Simulation summary

r2SCAN run on germanium ditelluride (GeTe2) (#43), -3% biaxial strain in the (001) plane finished: largest Ge–ligand distance in the first coordination shell = 2.603 Å, out-of-plane strain ε⊥ for the (001) orientation = 3.821 %
r2SCAN run on Co4Zr3Ge4 (#71), -2.4% biaxial strain in the (001) plane finished: largest Ge–ligand distance in the first coordination shell = 2.835 Å, out-of-plane strain ε⊥ for the (001) orientation = 1.539 %